Simulation summary

According to DFT-PBEsol, the band of the Si-O stretch of O bonded to Ru and Si (mixed with the Si-O stretch of OH bonded to Si; one mode per cell) at the reacting site after the step O-Ru(C5H5)* + HCOOH → O-Ru(O2CH)* + CpH (earlier: RuCp2 binds at O-H and loses Cp as CpH) on α-cristobalite SiO2(101) with 4.9 single silanols per nm² (1.6 nm² cell) (remark: the product may have lower forms) has a mean bond distance of the stretching bonds of 1.632 Å.
According to PBEsol ΔSCF on r2SCAN+rVV10 geometries, a Cl atom (in Cl2Mo; bonded to Mo, and to 3 Ta of the surface) of reacted MoCl5 (split into Cl2Mo (on Ta) and 3 × Cl (on Ta)) on bare θ-TaN(0001), ending in Ta (at a coverage of 1.12/nm²) (remark: its lab check passed, but had no case like this; the surface is metastable, as it has a lower form; other products may be lower) has an E_B(Cl 2p3/2) (E_F = 0, calibrated to one experimental line) of 200.76 eV.
According to DFT-r2SCAN, an oxygen-vacancy complex (O(C)–Va(C)) in diamond (carbon) (total magnetic moment 3 μB for q = -1 and 2 μB for q = -2) (remark: the spin is unsure; such values missed their lab check) has an emission FWHM at 0 K for hole capture in charge state -2 of 0.30 eV.
According to LAK with a full core hole on r2SCAN geometries, an O atom (of a hydroxyl; neighbours Ga at 1.88 Å (which has 4 O), Ga at 1.95 Å (5 O); H at 1.011 Å; 1.01 Å from the defect) at interstitial H (charge +1; as a hydroxyl; nearest metals Ga at 2.3 Å, Ga at 2.5 Å, Ga at 2.5 Å, Ga at 2.9 Å and Zn at 3.0 Å) in amorphous phase of In-Ga-Zn-O with 2:3:1 cation stoichiometry (1 eV line broadening, absolute energy scale set by the measured peak of ZnO) (remark: such values missed their lab check; a learned potential made the glass; includes a lasting rearrangement of the glass) has an onset energy of the oxygen K-edge NEXAFS spectrum at the 0.25 Mb level of 533.91 eV, a center of gravity of the O K-edge absorption from 528 to 548 eV of 540.09 eV, a location of the 1st of 3 maxima in the O K-edge absorption cross-section of 534.9 eV, an energy of the 2nd of 3 peaks in the O K-edge XANES of 538.7 eV and an O K-edge photoabsorption peak location (no. 3 of 3) of 540.8 eV.
According to DFT-r2SCAN, a Zn atom (bonded to 4 O; 3.39 Å from the defect) at an O vacancy (charge 0; the missing O was bonded to 1 In and 3 Zn; nearest metals In at 2.1 Å, Zn at 2.2 Å, Zn at 2.5 Å, Zn at 2.7 Å and Zn at 3.1 Å) in amorphous In-Zn oxide (In:Zn = 1:5) (remark: not checked against measurements; a learned potential made the glass; it may ionize in a larger cell; with the core hole its sign may differ) has a Zn 1s BE shift (initial state only) vs. mean Zn BE of the defect-free film of 0.10 eV and an initial-state contribution to the Zn 1s binding energy shift, referenced to the same atom with no defect present of -0.03 eV.
At the HISS + transition-state theory with a kT/h prefactor level, a Si dangling bond (backed by three Si) near the interface of SiO2 on Si(001) (model 3) (0.8 Å into the Si from interface 2, total charge 0, reaction: Si• + HF → Si-F + H) (remark: one path at one site in one model; the released atom ends up bonded, not free; the products have a lower arrangement; not checked against measurements) shows a decadic logarithm of the ZPVE-corrected rate constant of the reverse reaction in s⁻¹ at 125 °C of -6.0 and a decadic logarithm of the ZPVE-corrected rate constant of the reverse reaction in s⁻¹ at 400 °C of 1.9.
At the r2SCAN ΔSCF on r2SCAN+rVV10 geometries level, a surface O atom (bonded to 2 Hf, and to C of the adsorbate; 1.0 Å below the adsorbate-free surface's top heavy atom) beside intact adsorbed hexafluoroacetylacetone (enol) on (-111) face of monoclinic-phase HfO2 hydroxylated to 2.3 terminal and 2.3 bridging OH nm⁻² with 2.3 coadsorbed H2O nm⁻² (at a coverage of 0.76/nm²) (remark: its lab check passed, but had no case like this; at best metastable, as a reacted form is lower; a bond of the surface opens) shows an O 1s core ionization energy (relative to the vacuum level of the surface with no adsorbate, calibrated using one experimental peak) of 536.25 eV, an oxygen 1s core-electron binding energy shift (ΔCEBE) from the same level in the substrate of 1.51 eV, an initial-state component of the O 1s binding energy shift with respect to the substrate line of 0.87 eV and a final-state contribution to the O 1s core-level shift relative to the substrate peak of 0.64 eV.
At the r2SCAN+rVV10//rev-vdW-DF2 level, NH3* → NH2* + H* on Rh(111) precovered with 1.3 hfac nm⁻² (1.57 nm² cell, hfac: hexafluoroacetylacetonate) (remark: the same calculation in rev-vdW-DF2 missed its lab check on clean surfaces' barriers; the slab's lower magnetic state isn't used) shows a reaction barrier measured from the adsorbed reactant of 1.78 eV and a reverse reaction barrier with respect to separately adsorbed products of 1.39 eV.
At the LAK on r2SCAN geometries level, In2O3 (Ia-3) with P on 6.25% of the In sites (1.9×10²¹ cm⁻³) (periodic array of neutral dopants, site beside 6 O, at the undoped r2SCAN lattice, site symmetry 2, no spin-orbit coupling) (remark: not checked against measurements; the host is distorted throughout the cell; the valence band edge is ill-defined) shows a calculated average in-gap impurity band energy relative to the VBM of 0.25 eV, a calculated E_min − E_VBM for the impurity band in the gap of 0.14 eV, a calculated top of the impurity band in the band gap, measured from the valence band maximum of 0.39 eV, a fractional occupation of the impurity band in the band gap of 100 %, a projection of the in-gap impurity band onto the P atom of 0.0 % and a projection of the in-gap impurity band onto the atoms adjacent to P of 68 %.
According to DFT-r2SCAN, Co migration by the vacancy mechanism in TiSi in Pnma (on Ti's site, paired with a vacancy of Ti, axes b < c < a) has a Bader charge on Co in the most stable configuration of -0.05 e, a magnetic moment of the cobalt atom in the minimum-energy configuration of 0.99 Bohr magnetons, a ground-state relaxation volume of -7.8 Å³ and a shortest Co-Si distance in the lowest-energy state of 2.44 Å.
According to r2SCAN-D4//ωB97X-D3(BJ), the gas-phase dissociative electron attachment e⁻ + AsH(NEt2)2 → As(NEt2)2 + H⁻ (remark: not checked against measurements) has a minimum energy thermochemically required for the reaction at 0 K of 2.02 eV.
At the rev-vdW-DF2 level, ScI3 on Al/Sc-terminated Al3Sc(111) with 5.2 preadsorbed I atoms/nm² (lateral cell area: 1.16 nm²) (remark: an adsorbed state may be short-lived) shows a closest Sc(ads)–Al(surf) contact of 2.92 Å, a closest I(ads)–Sc(surf) contact of 2.93 Å and a longest intra-adsorbate Sc-I bond length of 2.79 Å.
At the r2SCAN ΔSCF on r2SCAN+rVV10 geometries level, an F atom (in F4W; bonded to W, and to Zn of the surface) of the adsorbed product of the step WF5* → WF4* + F* (earlier: WF6 dissociates at its bond to F) on clean (10-10) surface of wurtzite ZnO (at a coverage of 0.75/nm²) (remark: its lab check passed, but had no case like this; the product may have lower forms; less sure, as electrons probably drifted into a level that the hole pulls down) shows a F 1s core ionization energy (relative to the vacuum level of the surface with no adsorbate, calibrated using one experimental peak) of 690.23 eV.
At the optB88-vdW//rev-vdW-DF2 level, AlCl3* dissociation into AlCl2* and Cl* on Al-terminated Al3Ti(110) with 8.6 preadsorbed Br atoms per nm² (lateral cell area: 1.4 nm²) (remark: the same calculation in rev-vdW-DF2 missed its lab check on clean surfaces' barriers; the layer has a lower arrangement that the search missed; the surface itself rearranges; the layer rearranges into a higher form than its reference, and a lower one may exist; may include a further rebuilding of the surface; only an estimate, as no saddle converged) shows an E_TS − E(gas-phase reactant) of 0.20 eV.
At the DFT-HSE06 level, the yttrium-vacancy pair (Y(La)–Va(O)) in hexagonal lanthana in P-3m1 (charge +1, spin 1/2, on the O site with 6 La at a mean 2.73 Å, about Cs symmetry, nucleus: La with 6 O at 2.30 to 2.72 Å, with the most spin, mean of 2 alike) (remark: the isotropic part lacks core polarization) shows an isotropic part of the ¹³⁹La hyperfine tensor of 128 MHz and an axial component T of the ¹³⁹La A-tensor (A∥ = a_iso + 2T) of 22.2 MHz.
According to DFT-HSE06, interstitial tantalum (Ta(i)) diffusion in monoclinic zirconium dioxide (path: the lowest for long-range travel along one line, charge +2) (remark: a rival form or path lies close; the supercell may bias an open shell's anisotropy; not checked against measurements) has a minimum eigenvalue of ΔP_ij = P_ij(saddle) − ⟨P_ij(ground state)⟩, averaged over orientations, P being the elastic dipole tensor (positive for expansion) of -10.3 eV, an intermediate principal value of the saddle-point elastic dipole tensor relative to the orientation-averaged ground state (positive = expansive) of 4.6 eV and a maximum eigenvalue of the elastic dipole difference P_saddle − ⟨P_gs⟩, with ⟨ ⟩ the average over orientations (positive = expansive) of 16.9 eV.
At the DFT-r2SCAN level, an O atom (bonded to 2 In and 1 Zn; to 3 In and 2 Zn without the defect; 3.03 Å from the defect) at an O vacancy (charge +2; the missing O was bonded to 2 In and 1 Zn; nearest metals In at 2.3 Å, Zn at 2.4 Å, In at 2.6 Å, Zn at 2.9 Å and In at 3.1 Å) in amorphous In-Ga-Zn oxide (In:Ga:Zn = 4:1:1) (remark: such values missed their lab check; a learned potential made the glass) shows a ¹⁷O quadrupolar coupling constant C_Q of -2.84 MHz and a quadrupolar asymmetry of 0.66.
At the r2SCAN+rVV10//rev-vdW-DF2 level, SiCl4 on Co/Si-terminated CoSi(100) with preadsorbed Cp (1.9 nm⁻²) (lateral cell area: 1.56 nm²) (remark: the same calculation in rev-vdW-DF2 missed its lab check on clean surfaces; the slab's lower magnetic state isn't used) shows an adsorption energy, with more negative values meaning stronger binding of -0.78 eV.
At the r2SCAN on HSE06 geometries level, the carbon-magnesium pair (C(N)–Mg(B)) in zinc-blende boron nitride (q = +1, S = 1/2, approximately C1 symmetry) (remark: probably depends on the cell's size) shows a total spin population on the B atoms of -0.01 electrons, a total spin population on the C atoms of 0.02 electrons, a total spin population on the Mg atoms of 0.01 electrons and a total spin population on the N atoms of 0.98 electrons.
According to DD-RSH-CAM, Be on C's site in Si2CN4 in Aea2 has a (+4/+3) transition level above the valence band of 1.51 eV, a (+4/+3) transition level below the conduction band of 5.95 eV, a (0/−1) acceptor level above the valence band of 3.36 eV, a (0/−1) acceptor level below the conduction band of 4.10 eV, a (−1/−2) double acceptor level above the valence band of 4.23 eV and a (−1/−2) double acceptor level below the conduction band of 3.23 eV.
According to ωB97M-V/SMD//B3LYP-D4, the aqueous AlF2(H2O)-NHAl(OH)2(H2O) + HF2⁻ reaction (Al–N cleavage, AlN cluster model) (3 additional explicit water molecules, 1 M etchant, pathway in which the metal first binds the incoming group) (remark: this method missed its lab check; includes the metal's uptake of water; the metal may hold too few waters; forms with a further bridge, which can be much lower, were left out) has a ΔG(separated reactants → reactant complex) at 25 °C of -11.2 kJ/mol, a Gibbs energy of activation Δ‡G for TS1 measured from the isolated reactants (formation of the Al-F bond, 25 °C) of 3.7 kJ/mol, a G(first intermediate) − G(separated reactants) at 25 °C (intermediate with the bond intact and a new non-water group on the metal) of -35.7 kJ/mol, a Gibbs free energy of TS2 (Al–F bond formation) relative to the separated reactants at 25 °C of -17.0 kJ/mol, a second-intermediate free energy referenced to the free reactants (bond not yet broken, entering group other than water bonded to the metal, 25 °C) of -57.3 kJ/mol and a Gibbs free energy of TS3 (Al-N bond cleavage) relative to the separated reactants at 25 °C of -21.9 kJ/mol.
At the r2SCAN+rVV10 level, the band of the wag of CH2 bonded to C and Ir (mixed with the rock of CH3 bonded to C; one mode per cell) at the reacting site before the step ZnEt* → Zn* + Et* (earlier: ZnEt2 dissociates at its bond to Et) on bare (111)-oriented Ir (A_cell = 1.0 nm²) (remark: such values missed their lab check in r2SCAN+rVV10; noisy force constants) shows a harmonic wavenumber of 1161 cm⁻¹ and a harmonic wavenumber ν̃ of the deuterated analogue (D instead of H) of 930 cm⁻¹.
At the DFT-r2SCAN level, an extra Ti atom in amorphous Pd80Si20 (relaxed from the largest voids, mean over sites) (remark: this method missed its lab check; a learned potential made the glass; other atoms move most in some hops; single hops understate the barrier to diffusion) shows an activation energy of the lowest-barrier elementary jump of 0.74 eV.
At the LAK on r2SCAN geometries level, an In atom (bonded to 5 O; 3.58 Å from the defect) at an O vacancy holding one H (charge +1; as H on metal; the missing O was bonded to 2 Ga and 1 Zn; nearest metals Ga at 1.8 Å, Zn at 1.9 Å, Ga at 2.8 Å, Ga at 3.2 Å and In at 3.5 Å) in amorphous phase of In-Ga-Zn-O with 10:1:1 cation stoichiometry (remark: such values missed their lab check, which had only other elements; a learned potential made the glass) shows a ¹¹⁵In C_Q of -316 MHz.